DFT results

[DD-r2SCAN] monoclinic HfO2 (space group P2_1/c), Pd_Hf, net magnetization 1 μB (q = -1), 0 μB (q = -2), metastable geometry for q = -2 (remark: a lower electronic state was found; such values missed their lab check): emission FWHM at 0 K for electron capture in charge state -1 = 0.54 eV
[r2SCAN+rVV10] HfO2:Cd (Pca2₁, 3.12% cation-site substitution, 1.56% of O sites vacant for charge balance), stress-free, Hf31CdO63 SQS supercell, one configuration: mean Bader charge on Cd atoms = 1.33 e, mean Bader charge on Hf atoms = 2.73 e, mean Bader charge on O atoms = -1.36 e
[optB88-vdW//rev-vdW-DF2] the reaction CO2* → CO* + O* on Ir(111) precovered with 3.9 C per nm², 1.03 nm² cell (remark: not checked against measurements; the search may have missed a lower arrangement of the layer): reaction energy at infinite separation of the adsorbed species = -0.13 eV
[r2SCAN] InSb (space group F-43m), slip by 1/2[1-10] on (111), in the glide set (remark: not checked against measurements): γ_us (normal and lateral relaxation) = 911 mJ/m², fractional slip displacement at the energy maximum, with lateral as well as normal relaxation = 0.25
[HISS + transition-state theory with a kT/h prefactor] an O vacancy near the interface of amorphous HfO2 on amorphous InGa3Zn2O8, 1.4 Å into the amorphous InGa3Zn2O8 from interface 1, total charge +1, reaction: H in the O vacancy → the vacancy + H on a nearby anion (remark: one path at one site in one model; not checked against measurements): lg(k_f/s⁻¹), ZPE-corrected, at 125 °C = 1.1, lg(k_f/s⁻¹), ZPE-corrected, at 400 °C = 6.2, common logarithm of the zero-point-corrected back-reaction rate in s⁻¹ at 125 °C = -3.4, common logarithm of the zero-point-corrected back-reaction rate in s⁻¹ at 400 °C = 3.5
[rev-vdW-DF2] surface reaction HCOOH(ads) + I(ads) → HCOO(ads) + HI(ads) on Mo(111): stretched O-H bond length in the TS geometry (bond breaking) = 1.63 Å, H-I bond length in the transition state (forming bond) = 1.75 Å, imaginary frequency of the transition state (magnitude, rigid slab) = 281 cm-1, Bader charge on the adsorbate in the transition state (net) = -0.80 e, ΔZPE‡ (forward) = -0.12 eV
[HSE06] InGaZnO4 (space group P2/m), (Al_Ga–Vac_Zn) defect complex, Ga and Zn ordered in rows, charge -1, spin 1/2, about C1 symmetry, nucleus: In with 6 O at 2.10 to 2.26 Å, 4.64 Å from the atom with the most spin (remark: this charge is never the stable one): indium-115 quadrupole coupling constant eQV_zz/h = 219 MHz, electric field gradient asymmetry parameter = 0.73, spin-up minus spin-down electron count in the atom's Voronoi cell = 0.000 electrons, N_s↑ − N_s↓ in the atom's PAW sphere = -0.001 electrons
[RPBE//r2SCAN+rVV10] bare Cu(111) surface, reaction C6H6N* + H2 → aniline + H* at a full inhibitor layer of aniline (bound by aniline → C6H6N* + ½ H2; 5.4 per nm²), slab cell with a surface area of 1.48 nm² (remark: r2SCAN+rVV10 missed its lab check on layers' densities and losses; a higher saddle may lie on the way): transition-state energy relative to the separated reactants = 0.88 eV, largest barrier from a minimum on the path itself = 0.17 eV
[transition-state theory on RPBE//r2SCAN+rVV10] clean InAs(110), reaction Sn (adatom) + In (top layer) → Sn (top layer) + In (adatom) (an adatom's exchange into the top layer), 1.57 nm² cell (remark: not checked against measurements): decadic logarithm of the kinetic constant for passing over the barrier, k in s⁻¹, at 400 °C = 6.1, decadic logarithm of the kinetic constant for passing over the barrier, k in s⁻¹, at 550 °C = 7.3, decadic logarithm of the kinetic constant for passing over the barrier, k in s⁻¹, at 700 °C = 8.1
[r2SCAN] Cl substituting for Al at the Σ9 (221)[1-10] symmetric tilt grain boundary in CsCl-type RuAl, Γ = 1/0.80 atoms/nm² (remark: not checked against measurements): effect of solute on work of separation, per solute atom, Rice-Wang (positive = cohesion-enhancing, negative = embrittling), without solute rearrangement to other surface sites = -2.68 eV, segregation-induced change in ideal work of fracture per unit area, solute staying at its as-cleaved site = -0.54 J/m2, ΔE_seg,surf vs substitutional site in bulk RuAl, as-cleaved solute position, negative if bound = -3.86 eV
[PBEsol + Landauer transport] H-containing (110) twin boundary of NiSi (structure type MnP, H in interstitial positions), 1.47 solutes per nm² of boundary (remark: the same calculation in r2SCAN missed its lab check on pure metals' clean boundaries): Δγ_GB (specific resistance change from the clean GB) = 0.010 fΩ m², AR = 1.16 fΩ m², electron reflection coefficient R (mean) = 41.6 %, area-normalized Landauer conductance = 0.3602 ×10¹⁵ S/m²
[scalar-relativistic MP2] isolated neutral Os–Au atom pair, lowest-energy state found, with respect to the isolated atoms (remark: not checked against measurements; lacks spin-orbit coupling, which matters here; less sure, as one determinant describes the pair poorly): interaction energy at a separation of 2 Å = 1.099 eV